Calculated properties

At the r2SCAN+rVV10 level, AgBeAlTe3 in P21, No. 4 shows an electron effective mass in the lightest direction of 0.41 m0, an effective electron mass mn* in the direction of largest mass of 0.65 m0, an energy separation to the next conduction band at the CBM of 0.44 eV, a smallest vertical gap to the next band up among states near the conduction band edge of 0.29 eV, a splitting between the spin-up and spin-down conduction band minima of 0.00 eV and a mh* along the lightest direction of 0.37 m0.